First-principles data

hexagonal Os [P6₃/mmc], free-standing 0.87 nm diameter [10-10] nanowire, 20 atoms per repeat, 300 K, current along the wire by PBEsol on rescaled r2SCAN geometries (remark: not checked against measurements; functionals differ widely on its moments) -> ballistic conductance (Fermi level shifted by -0.2 eV) 6.74 G₀, ballistic conductance (Fermi level shifted by -0.1 eV) 6.28 G₀, ballistic conductance (Fermi level shifted by +0.1 eV) 5.70 G₀, ballistic conductance (Fermi level shifted by +0.2 eV) 7.45 G₀
orthorhombic NiSi [Pnma], free-standing 0.77 nm diameter [100] nanowire, 20 atoms per repeat, as Ni10Si10, 300 K, current along the wire by r²SCAN (remark: not checked against measurements; partly reconstructed from the ideal cut) -> ballistic conductance (Fermi level shifted by -0.2 eV) 2.02 G₀, ballistic conductance (Fermi level shifted by -0.1 eV) 1.74 G₀, ballistic conductance (Fermi level shifted by +0.1 eV) 2.96 G₀, ballistic conductance (Fermi level shifted by +0.2 eV) 2.81 G₀
hexagonal Ru [P6₃/mmc], free-standing 0.94 nm diameter [2-1-10] nanowire, 14 atoms per repeat, 300 K, current along the wire by r²SCAN (remark: not checked against measurements; magnetic here, unlike the bulk, perhaps spuriously; functionals differ widely on its moments; its moments gain little, and may vanish with more k-points) -> ballistic conductance 14.1 G₀, ballistic conductance per cross-sectional area 1.56 ×10¹⁵ S/m², ratio to the bulk's ballistic conductance per area 1.07, ratio to the bulk's conductivity (at the same constant relaxation time) 0.688, share of the ballistic conductance in the majority spin channel 48 %
tetragonal Al₃Ti [I4/mmm], free-standing 0.61 nm diameter [110] nanowire, D022 structure, 10 atoms per repeat, as Al7Ti3, 300 K, current along the wire by PBEsol on rescaled r2SCAN geometries (remark: not checked against measurements) -> ballistic conductance 2.99 G₀, ballistic conductance per cross-sectional area 0.803 ×10¹⁵ S/m², ratio to the bulk's ballistic conductance per area 1.64, ratio to the bulk's conductivity (at the same constant relaxation time) 0.954, share of the ballistic conductance in the majority spin channel 57 %
cubic Nb [Im-3m], free-standing 1.24 nm diameter [111] nanowire, 19 atoms per repeat, 300 K, current along the wire by RPBE on rescaled r2SCAN geometries (remark: not checked against measurements; functionals differ widely on its moments) -> ballistic conductance 14.1 G₀, ballistic conductance per cross-sectional area 0.894 ×10¹⁵ S/m², ratio to the bulk's ballistic conductance per area 0.487, ratio to the bulk's conductivity (at the same constant relaxation time) 0.307
cubic NiAl [Pm-3m], free-standing 0.47 nm diameter [110] nanowire, 6 atoms per repeat, as Al3Ni3, 300 K, current along the wire by PBEsol on rescaled r2SCAN geometries (remark: not checked against measurements; functionals differ widely on its moments; its moments gain little, and may vanish with more k-points) -> ballistic conductance 3.84 G₀, ballistic conductance per cross-sectional area 1.71 ×10¹⁵ S/m², ratio to the bulk's ballistic conductance per area 1.66, ratio to the bulk's conductivity (at the same constant relaxation time) 1.59
cubic RuSi [Pm-3m], free-standing 0.56 nm diameter [111] nanowire, 10 atoms per repeat, as Ru5Si5, 300 K, current along the wire by r²SCAN (remark: not checked against measurements; magnetic here, unlike the bulk, perhaps spuriously) -> ballistic conductance (Fermi level shifted by -0.2 eV) 1.20 G₀, ballistic conductance (Fermi level shifted by -0.1 eV) 1.03 G₀, ballistic conductance (Fermi level shifted by +0.1 eV) 1.99 G₀, ballistic conductance (Fermi level shifted by +0.2 eV) 2.67 G₀
Al [Fm-3m], free-standing 1.28 nm diameter [110] nanowire, 23 atoms per repeat, 300 K, current along the wire by PBEsol on rescaled r2SCAN geometries (remark: not checked against measurements) -> ballistic conductance 23.9 G₀, ballistic conductance per cross-sectional area 1.41 ×10¹⁵ S/m², ratio to the bulk's ballistic conductance per area 0.969, ratio to the bulk's conductivity (at the same constant relaxation time) 0.805
tetragonal MoSi₂ [I4/mmm], free-standing 1.65 nm diameter [100] nanowire, 51 atoms per repeat, as Mo17Si34, 300 K, current along the wire by PBEsol on rescaled r2SCAN geometries (remark: not checked against measurements; functionals differ widely on its moments; its moments gain little, and may vanish with more k-points; the k-mesh may miscount a channel) -> ballistic conductance 8.88 G₀, ballistic conductance per cross-sectional area 0.325 ×10¹⁵ S/m², ratio to the bulk's ballistic conductance per area 2.76, ratio to the bulk's conductivity (at the same constant relaxation time) 1.20
RuAl [Pm-3m], free-standing 0.57 nm diameter [110] nanowire, 8 atoms per repeat, as Al4Ru4, 300 K, current along the wire by PBEsol + non-self-consistent spin-orbit coupling on rescaled r2SCAN geometries (remark: not checked against measurements; functionals differ widely on its moments; its moments gain little, and may vanish with more k-points; very sensitive to the Fermi level; run without spin, though it may be magnetic) -> ballistic conductance 2.04 G₀, ballistic conductance per cross-sectional area 0.630 ×10¹⁵ S/m², ratio to the bulk's ballistic conductance per area 0.472, ratio to the bulk's conductivity (at the same constant relaxation time) 0.155
cubic Mo [Im-3m], free-standing 0.47 nm diameter [111] nanowire, 3 atoms per repeat, 300 K, current along the wire by PBEsol + non-self-consistent spin-orbit coupling on rescaled r2SCAN geometries (remark: not checked against measurements; the relaxation wasn't fully converged; functionals differ widely on its moments) -> ballistic conductance (Fermi level shifted by -0.2 eV) 6.13 G₀, ballistic conductance (Fermi level shifted by -0.1 eV) 6.47 G₀, ballistic conductance (Fermi level shifted by +0.1 eV) 6.84 G₀, ballistic conductance (Fermi level shifted by +0.2 eV) 6.39 G₀
hexagonal MoP [P-6m2], free-standing 0.44 nm diameter [10-10] nanowire, 6 atoms per repeat, as Mo3P3, 300 K, current along the wire by r²SCAN (remark: not checked against measurements; partly reconstructed from the ideal cut; magnetic here, unlike the bulk, perhaps spuriously; another spin state competes) -> ballistic conductance (Fermi level shifted by -0.2 eV) 0.738 G₀, ballistic conductance (Fermi level shifted by -0.1 eV) 0.989 G₀, ballistic conductance (Fermi level shifted by +0.1 eV) 0.809 G₀, ballistic conductance (Fermi level shifted by +0.2 eV) 0.705 G₀